Compound  Space group  System  experimental value  Functional  Remark  Result
Ga3Al4P4As3  R3m  S substituting for P (site 2 of 4), 1 in 12  -  r2SCAN+rVV10  doubtful: it includes the strain energy of another functional's geometry  energy of substitution 0.46 eV
KRbU2O6  Fm-3m  -  -  PBEsol  -  maximum site-projected spin moment 0.846 μ_B
AgInPtO4  Imma  -  -  r2SCAN  -  a 6.289 Å; length of lattice vector b 6.557 Å; unit-cell edge length c 9.161 Å
Ga3AlN2P2  P1  neutral Ga-on-P antisite (site 2 of 4), 32-atom cell, chemical potentials of the pure elements  -  r2SCAN+D4  -  defect formation energy 3.07 eV
HgS  P42/mnm  (101)-oriented surface, 14.4 Å slab  bulk HgS (phase not stated): band gap 2.0 eV (pigment vermilion)  HSEsol+SOC  -  calculated energy band gap 2.87 eV
BaAgSbSe3  P21/m  -  -  MACE-MPA-0 (machine-learned potential)  without LO-TO splitting  highest-frequency Γ mode without LO–TO splitting 172 cm^-1
MoCoGa  F-43m  (110)-oriented surface, 7.9 Å slab  -  r2SCAN  -  surface formation energy 2.70 J m⁻²
TiGeO4  C2/m  (110)-oriented surface, 10.5 Å slab  -  r2SCAN  -  surface formation energy 0.74 J m⁻²
Ba2Pd6AuB  R-3m  Pt replacing Pd, 1 of 24 replaced  -  HSE06  -  electronic density of states near the Fermi level (within about 0.4 eV) 0.198 states/eV per atom
ScCu5  F-43m  -  -  PET-MAD-S 1.6 (machine-learned potential)  -  isotropic aggregate V_P 4.929 km s⁻¹; transverse wave speed c_T in a polycrystalline solid 2.657 km s⁻¹; Debye characteristic temperature from elastic data 374.5 K
HfGeO4  I41/a  Pt replacing Hf, 1 of 4 replaced  -  HSE06  -  calculated largest energy gap near the Fermi level 3.557 eV; calculated E_LUMO − E_HOMO 3.557 eV
RuCo2CuAl4  P4/mmm  Au replacing Co (site 1 of 2), 1 of 8 replaced  -  PBEsol  -  energy of substitution 0.61 eV
ZrSe2  P-6m2  nanosheet, 3-layer slab  -  HSE06+D3  -  mean NN distance 2.697 Å; thickness between the outermost atoms 16.49 Å; mean interlayer distance 6.584 Å
Li2TlMnBr6  P-1  (100)-oriented surface, 20.8 Å slab  -  r2SCAN  -  magnetization M 0.40 μ_B/atom
SrYAgSe3  Cmcm  P substituting for Se (5-fold site), 1 in 18  -  r2SCAN  -  energy of substitution 2.60 eV
CdHgZn2Te4  Amm2  neutral Te interstitial, 32-atom cell, from the pure elements  -  r2SCAN  -  defect formation energy 2.14 eV